Simulation summary

Task: estimate the DD-PBE0 on HSE06 geometries result for interstitial B in 4H-SiC (4H polytype, charge +2, spin 1/2, about C3v symmetry, nucleus: C with 4 Si at 1.87 to 1.89 Å, 2.92 Å from the atom with the most spin, mean of 3 alike).
Answer: isotropic ¹³C hyperfine coupling a 5.21 MHz, axial ¹³C hyperfine coupling b (A∥ = a + 2b) 1.39 MHz and net spin on the atom (in its Voronoi cell) 0.013 electrons

Q: What does PBEsol on HSE06 geometries give for a substitutional Mg dopant in diamond (C) (charge +1, spin 3/2, about Td symmetry, nucleus: C with 4 C at 1.54 to 1.55 Å, 2.54 Å from the atom with the most spin, mean of 12 alike)?
A: The isotropic ¹³C hyperfine coupling a is 1.93 MHz, the axial ¹³C hyperfine coupling b (A∥ = a + 2b) is -0.35 MHz and the net spin on the atom (in its Voronoi cell) is 0.012 electrons.